First-principles data

compound  symmetry  system  theory  result
WMo3O12  Pm, no. 6  -2.4% uniaxial strain along [100]  HSE06@PBE  theoretical E_gap 2.32 eV
bcc In  -  -  LDA  N(E) within ~0.2 eV of E_F 0.472 states/eV per atom; mean Fermi speed 14.61 10⁵ m/s
Mn3Fe3Pb2  P-6m2, no. 187  -  GGA-PBEsol  N(E) within ~0.2 eV of E_F 0.765 states/eV per atom; degree of spin polarisation around E_F 26.36 %; largest on-site spin moment 1.960 Bohr magnetons
SnNiPF  P4/mmm, no. 123  -  GGA-PBEsol  ΔE_f -0.44 eV atom⁻¹